Simulation summary

r²SCAN predicts that LiCuIn2S4 (I-4) has a density of 4.05 g/cm^3 and an energy relative to competing phases of 3 meV atom⁻¹. r²SCAN gives Ni6GeTe2 (I4mm) a density of 8.72 g/cm^3, an energy relative to competing phases of 50 meV atom⁻¹, an atomization energy per atom of 4.21 eV per atom and an electronic density of states at the Fermi level N(EF) of 0.56 per eV per atom. rev-vdW-DF2 gives Si2Se3Cl2 (Amm2) a density of 3.30 g/cm^3. r2SCAN+rVV10 gives ZnCrF8 (R-3) a density of 3.82 g/cm^3, an energy relative to competing phases of 167 meV atom⁻¹ and an atomization energy per atom of 3.39 eV per atom. r²SCAN predicts that WMoO4 (P21) has a density of 8.63 g/cm^3, an energy relative to competing phases of -14 meV atom⁻¹, an atomization energy per atom of 6.28 eV per atom and an electronic density of states at the Fermi level N(EF) of 0.15 per eV per atom. r²SCAN gives ZnTi3Nb2O12 (Cmmm) a density of 4.97 g/cm^3, an energy relative to competing phases of 39 meV atom⁻¹ and an atomization energy per atom of 6.42 eV per atom. r²SCAN gives PbNbO3 (Pm-3m) a density of 8.65 g/cm^3, an energy relative to competing phases of 177 meV atom⁻¹, an atomization energy per atom of 5.72 eV per atom and an electronic density of states at the Fermi level N(EF) of 0.42 per eV per atom. r²SCAN gives KNdGeS4 (P21) a density of 3.43 g/cm^3 and an energy relative to competing phases of -35 meV atom⁻¹. r2SCAN+rVV10 predicts that Tl3PbBi (I4mm) has a density of 11.32 g/cm^3, an energy relative to competing phases of 29 meV atom⁻¹, an atomization energy per atom of 2.54 eV per atom and an electronic density of states at the Fermi level N(EF) of 0.56 per eV per atom. r2SCAN+rVV10 predicts that Mg3Sb2 (P-3m1) has a density of 4.05 g/cm^3, an energy relative to competing phases of 7 meV atom⁻¹ and an atomization energy per atom of 2.69 eV per atom. As measured, it has a density of 4.088 g/cm³ (α). r²SCAN gives TcIr3PtBe3 (Amm2) a density of 15.38 g/cm^3, an energy relative to competing phases of 193 meV atom⁻¹, an atomization energy per atom of 5.99 eV per atom and an electronic density of states at the Fermi level N(EF) of 0.24 per eV per atom. r2SCAN+rVV10 predicts that Mg(OH)F (Pnma) has a density of 2.83 g/cm^3, an energy relative to competing phases of -5 meV atom⁻¹ and an atomization energy per atom of 4.63 eV per atom. In the lab, Mg(OH)F (phase not stated) shows a density of 2.743 g/cm³ (X-ray density, X-ray cell volume).